First-principles data

| Formula | Space group | Theory | Result |
|---|---|---|---|
| C14H12N2O4Pb | P-1 | r2SCAN+rVV10 | second-order elastic constant C24 2.5 GPa; second-order elastic constant C25 -0.4 GPa; second-order elastic constant C26 0.8 GPa; second-order elastic constant C34 0.9 GPa; second-order elastic constant C35 0.9 GPa; second-order elastic constant C36 -0.9 GPa |
| MgZr2Al2 | P4/mbm, No. 127 | r²SCAN | Drude plasma energy ħΩ_p 2.02 eV; Fermi velocity vF (rms) 3.46 ×10⁵ m/s; λ × ρ0 43.0 ×10⁻¹⁶ Ω m²; minimum plasma energy ħω_p 1.93 eV; largest intraband plasma frequency 2.06 eV; figure of merit ρλ along the optimal transport axis 40.3 ×10⁻¹⁶ Ω m² |
| Ta6Nb3Zn | P21/m, No. 11 | r²SCAN | Drude plasma energy ħΩ_p 3.10 eV; Fermi velocity vF (rms) 2.57 ×10⁵ m/s; λ × ρ0 14.6 ×10⁻¹⁶ Ω m²; minimum plasma energy ħω_p 2.82 eV; largest intraband plasma frequency 3.54 eV; figure of merit ρλ along the optimal transport axis 12.1 ×10⁻¹⁶ Ω m² |
| Nd2Ni2Al | Immm | r²SCAN | V/N 20 Å³/atom |